Computed values

According to DFT-r2SCAN, Mo diffusion along the Σ13 (31-40)[0001] symmetric tilt grain boundary in hcp Ru (remark: this method missed its lab check) has a segregation energy from its most stable site in bulk Ru (negative if bound) of -0.38 eV.